Calculated properties

Calculations on coesite (SiO₂) with mBJ yield a calculated band gap of 8.10 eV. As measured, SiO2 (phase not stated) has a band gap of 9.0 eV (indirect).

With r²SCAN+D4, we obtain for C₄H₆O₂Se₂ (P1̄) (lattice parameters set to C₄H₆O₂S₂ values) a calculated band gap of 1.96 eV.

Calculations on LaPtPdIn (P6₃mc) with DFT (LDA) yield a calculated band gap of 0.00 eV.

Calculations on CrMoAs₂ (Pmc2₁) (at a pressure of 8 GPa) with DFT-HSE06 yield a calculated band gap of 0.00 eV.

With r²SCAN+rVV10, we obtain for Ti6NiAl (Pm-3) a calculated band gap of 0.00 eV.

With DFT (LDA), we obtain for FeMnPt3Ni (P4mm) (remark: not the ground state) a calculated band gap of 0.00 eV.

Calculations on Mo₂Co₅Ru (Amm2) with HSE03 yield a calculated band gap of 0.00 eV.

Calculations on La₃RuPb (Pm3̄m) with DFT-HSE06 yield a calculated band gap of 0.00 eV.